## PbSi5CGe5 in P3m1
DFT-r2SCAN results
formation energy: 0.31 eV per atom

## BeCd6Te7 in No. 146
r2SCAN-L results
formation energy: -0.51 eV per atom

## In3Ga2P4As in No. 119
DFT (LDA) results
remark: doubtful: it includes the strain energy of another functional's geometry
formation energy: -0.25 eV per atom

## TaW3S4Se4 in Imm2
r2SCAN+D3(BJ)+SOC results
remark: doubtful: it includes the strain energy of another functional's geometry
formation energy: -0.85 eV per atom

## Co3Pd2Fe3 in No. 156
r2SCAN+rVV10 results
formation energy: 0.06 eV per atom

## Na3Zn in Fm-3m
DFT-HSE06 results
remark: doubtful: it includes the strain energy of another functional's geometry
formation energy: 0.10 eV per atom

## Y2ZnMnO6 in C2/m, spins ferromagnetic
DFT-PBEsol results
formation energy: -2.66 eV per atom

## CdIn8 in I4/mmm
AM05 results
remark: doubtful: it includes the strain energy of another functional's geometry
formation energy: 0.01 eV per atom

## C6Cl4F8N2O6 in P-1
vdW-DF results
remark: doubtful: it includes the strain energy of another functional's geometry
formation energy: -0.74 eV per atom

## TiNbTe in No. 129
TPSS results
remark: doubtful: it includes the strain energy of another functional's geometry
formation energy: -0.48 eV per atom

## BaTiBi2 in No. 63
SCAN+rVV10 results
formation energy: -0.57 eV per atom

## NiAs-type IrSn
MACE-MPA-0 (machine-learned potential) results
formation energy: -0.22 eV per atom